RbTl2Cr3Se6 (C2/m, No. 12) was studied in DFT-r2SCAN, where its energy of formation equals -0.85 eV per atom. Within DFT-HSE06, Zn4InP (F-43m, No. 216) is found to have a computed band gap of 2.54 eV. Within r2SCAN+rVV10, La3CrAs5 (P63/mcm, No. 193) is found to have a largest atomic moment of 2.72 μB, a magnetisation of 0.00 T and a size of the spin polarisation at Fermi level of 0.0 %. La3Mg4Ag2 (P-62m, No. 189) was studied in DFT-r2SCAN, where its volume equals 27.3 Å³ per atom. Within DFT-r2SCAN, Sr2TaO4 (I4/mmm, No. 139) is found to have a net moment of 0.00 μB per atom. Bi2PdO4 (P4/ncc, No. 130) was studied in r2SCAN+rVV10, where its density equals 9.01 g/cm³, its energy above competing phases equals -11 meV/atom and its cohesive energy equals 4.14 eV/atom. Experiment gives it a density of 8.937 g/cm³ (tetragonal, Bi2CuO4 type, X-ray density, X-ray diffraction). Within DFT-r2SCAN, LiNd2HO3 (Immm, No. 71) is found to have an energy of formation of -2.75 eV per atom. Within DFT-PBE, K4PbMnTe4 (I-4, No. 82) is found to have a density of 3.45 g/cm³, an energy above competing phases of 72 meV/atom and a cohesive energy of 2.71 eV/atom.